| formula | symmetry | functional | result |
|---|---|---|---|
| Bi₃S₃O₂ | I4/mmm, No. 139 | PET-OMAD-S+D3(BJ) (machine-learned potential) | softest optical mode frequency at q = 0 (negative if unstable) 11.79 cm^-1 |
| KNaMg2As2 | P4mm | PET-OMAD-S (machine-learned potential) | softest optical mode frequency at q = 0 (negative if unstable) 86.78 cm^-1; κl,avg (300 K) 1.574 W/(m·K); lattice thermal conductivity perpendicular to the c axis at 300 K 2.064 W/(m·K); c-axis component of the lattice thermal conductivity tensor at 300 K 0.592 W/(m·K); directionally averaged lattice thermal conductivity at 300 K without isotope scattering 1.605 W/(m·K) |